rhombohedral InGaZnO4 (R3m) with V substituting for 11.1% of the Ga (1.4×10²¹ dopants per cm³), crystal with separate Ga and Zn layers, neutral dopants in a periodic supercell, undoped r2SCAN lattice parameters, Cs site symmetry, without SOC / LAK on r²SCAN geometries (remark: not checked against measurements; another form is close in energy, and other methods may prefer it) / total magnetization per dopant atom: 1.99 Bohr magnetons / magnetic moment of the vanadium atom: 1.81 Bohr magnetons / magnetic moment on the atoms neighboring V: 0.03 Bohr magnetons
adsorbed CH3 on Rh(111) with preadsorbed F at 11.9 atoms/nm², slab area 1.01 × 10⁻¹⁴ cm² per cell / r²SCAN+rVV10//rev-vdW-DF2 (remark: the same calculation in rev-vdW-DF2 missed its lab check on clean surfaces; the slab's lower magnetic state isn't used) / chemisorption or physisorption energy (negative if bound): -1.75 eV / adsorption energy relative to that on the clean surface (positive = destabilized): 0.38 eV
Al2O3 on Ga-terminated GaAs(001), Ga atom (bonded to 1 O at 2.26 Å and 2 As at 2.58 to 2.65 Å; 0.0 Å from the defect's centre; 0.2 Å into the GaAs from the interface) at a Ga dangling bond (backed by two As and one O) (charge -1; 0.2 Å into the GaAs from the interface) in a stack / r²SCAN ΔSCF on HSE06 geometries (remark: atoms' shifts narrowly missed their lab check; one small model of the interface; includes a wider rearrangement of the stack) / Ga 2p chemical shift relative to the same atom in the absence of the defect: -0.76 eV
molybdenum disulfide, primary Mo recoil, 2H polytype, bonded to 6 S, 150-atom cell at 0 K, r2SCAN+rVV10 lattice, recoil about 3° off [10-10] and 65° from a bonded neighbour, impact parameter 1.4 Å to the Mo atom 2.8 Å ahead, single trajectory at 51.4 eV recoil energy / HSE06 on r²SCAN geometries (remark: not checked against measurements; run without spin, though a magnetic state lies lower) / stored defect energy after relaxation: 9.82 eV
initially bare tetragonal SrTiO3(001), SrO-ended, after replacing 7.4 O per nm² by S, reaction O(surface) + 1/2 S2(g) → S(surface) + 1/2 O2(g), 1.21 nm² cell / rev-vdW-DF2//r²SCAN+rVV10 (remark: not checked against measurements; a rebuilt layer, which a real surface needn't reach) / ΔEr averaged over coverage from 0 to this value: 1.46 eV
the second intermediate in the aqueous cleavage of the Si-Ge bond of SiF3-Ge(SiH3)3 (a cluster model of SiGe) by HF2⁻, 3 further explicit waters, etchant at 1 mol/L, associative path; at this point: adduct / ωB97M-V/SMD//B3LYP-D4 / Wiberg bond order between the central Si and the leaving Ge: 0.69 / q_IAO(central Si): 1.79 e / leaving Ge atom charge (IAO): -0.39 e
layered hexagonal (held flat) Zn0.67Mg0.33O with La on 4.17% of the cation sites and compensating vacancies on 2.08% of the cation sites, stress-free, one quasi-random Zn29Mg16La2O48 cell / HSE06 on r²SCAN+rVV10 geometries (remark: not checked against measurements) / VBM position with the wurtzite VBM as zero, anion-aligned: 0.17 eV / E_CBM − E_CBM(wurtzite), aligned at the anions: 0.08 eV
3C-gallium phosphide, hafnium-for-gallium substitution (Hf_{Ga}), charge -1, spin 1, about C3v symmetry, nucleus: Hf with 4 P at 2.48 to 2.49 Å, part of the defect and with the most spin / r²SCAN on HSE06 geometries (remark: hardly checked against measurements for such a metal; the orbital term is left out, and may be large; the isotropic part lacks core polarization) / A_iso(¹⁷⁷Hf): 5.74 MHz / ¹⁷⁷Hf dipolar HFC A_dip (A∥ = A_iso + 2A_dip): -0.62 MHz
reaction Ir(hfac)(CO)2* + H* → Ir(CO)2* + Hhfac* on Ir(211) precovered with 5.5 H per nm², 1.82 nm² cell, Hhfac: hexafluoroacetylacetone (enol), hfac: hexafluoroacetylacetonate / harmonic transition-state theory on optB88-vdW//rev-vdW-DF2 (remark: the same calculation in rev-vdW-DF2 missed its lab check on clean surfaces' barriers; may be too fast, as any rise to the separated fragments isn't counted) / log10 of the forward rate constant in s⁻¹ at 200 °C, per site at unit coverages: 5.8 / log10 of the forward rate constant in s⁻¹ at 300 °C, per site at unit coverages: 7.1 / log10 of the forward rate constant in s⁻¹ at 400 °C, per site at unit coverages: 8.0
Pt(111), with a quarter layer of O in fcc hollows (2×2), Ru atom (in C10H9Ru; bonded to 10 C, and to Pt of the surface) of the adsorbed product of the step RuCp2 → C10H9Ru* + H* (RuCp2 dissociates at a C-H bond of a ring), coverage 0.94 per nm² / r²SCAN+rVV10 (remark: the program warned about the relaxation's electronic state; the product may have lower forms) / smallest bond length d(Ru–C): 2.15 Å / maximum Ru–C bond length: 2.33 Å / r(Ru_ads–Pt_surf): 2.94 Å / height h above the top non-H atom of the adsorbate-free slab: 2.1 Å
3-layer stack of α-In2Se3-type Ga2Se3 (fourfold side down) in AbBcA BaAcB AbBcA stacking, bottom-up stacking notation, uppercase anions / LDA (remark: not checked against measurements) / fixed lattice constant (a = a_monolayer): 3.736 Å
palladium silicide in #189, vacancy-mediated migration of niobium, Pd-site substitutional–vacancy pair, vacancy also on the Pd site / r²SCAN (remark: not checked against measurements; activation energies built on it missed their lab check) / migration barrier within the (001) plane: 1.81 eV / energy of the highest solute–vacancy exchange transition state above the lowest-energy solute–vacancy pair: 1.81 eV